DFT results

HSE06 gives PtZn2Cu (Cmmm) a lowest zone-centre optic mode frequency (negative when imaginary) of 70.24 cm-1.

PBEsol predicts that Sr2H3Br (P-3m1, trigonal) has a lowest zone-centre optic mode frequency (negative when imaginary) of 90.48 cm-1, a direction-averaged optical dielectric constant of 4.515 and a direction-averaged n(0) of 2.125.